Calculated properties

## rhombohedral PuKN₂ (R3̄m)
r²SCAN results
Bader volume averaged over K sites: 19.4 Å3
Bader volume averaged over Pu sites: 16.6 Å3
Bader volume averaged over N sites: 15.8 Å3

## trigonal OsCrAcO₆ (P312)
r2SCAN+U results
Bader volume averaged over Cr sites: 7.5 Å3
Bader volume averaged over Ac sites: 22.5 Å3
Bader volume averaged over Os sites: 10.2 Å3
Bader volume averaged over O sites: 13.9 Å3